compound, system, method, remark, result
reaction Rh(EtCp)(cod)* → Rh(cyclo[CH2CH2CHCHCH2CHCHCH])(EtCp)* + H* on Rh(111) precovered with 10.2 H per nm², "1.57 nm² cell, cod: 1,5-cyclooctadiene", r²SCAN+rVV10//rev-vdW-DF2, the same calculation in rev-vdW-DF2 missed its lab check on clean surfaces' barriers; the slab's lower magnetic state isn't used, "E_TS − E_IS, with the adsorbed reactant as initial state 0.56 eV; coverage-induced shift of the transition-state energy from its clean-surface value, both relative to the gas phase 0.06 eV"
antipolar orthorhombic (Pbca) HfO2 with Al on 3.12% of the cation sites and V on 3.12% of the cation sites, "stress-free, one quasi-random Hf30AlVO64 cell", r²SCAN+rVV10, -, effective coordination number of Al 5.5; mean bond length at Al sites 1.974 Å; effective coordination number of Hf 6.8; mean bond length at Hf sites 2.130 Å; effective coordination number of V 5.3; mean bond length at V sites 1.918 Å
wurtzite ZnO(101̄0) hydroxylated to 3.0 terminal and 3.0 bridging OH plus 3.0 adsorbed H₂O per nm², "Cl atom (in Cl3Si; bonded to Si; one of 3 alike) of the adsorbed product of the step O-H* + SiCl4 → O-SiCl3* + HCl, surface coverage 0.75 nm⁻²", r²SCAN ΔSCF on r²SCAN+rVV10 geometries, not checked against measurements; the product may have lower forms, "Cl 2p3/2 core-electron binding energy shift (ΔCEBE) relative to Cl bound to Si in an isolated SiCl₄ molecule -1.89 eV; Cl 2p3/2 binding-energy shift excluding final-state relaxation, relative to Cl bound to Si in gaseous SiCl₄ -0.80 eV; final-state contribution to the Cl 2p3/2 core-level shift relative to Cl bonded to Si in gas-phase SiCl₄ -1.09 eV"
gaseous YHCp2, -, ωB97X-D3(BJ), -, permanent dipole moment 2.44 D